When BaCu2Ge3O9·H2O (space group Cmcm) is calculated with r2SCAN+U, the Cu quadrupolar coupling constant CQ (absolute value) is 67.4 MHz, the highest pure quadrupole resonance frequency of copper is 33.8 MHz, the EFG tensor eigenvalue Vzz for H is 3.27 ×10²¹ V/m², the H quadrupolar asymmetry parameter ηQ is 0.10, the H quadrupolar coupling constant CQ (absolute value) is 0.226 MHz and the highest pure quadrupole resonance frequency of hydrogen is 0.175 MHz.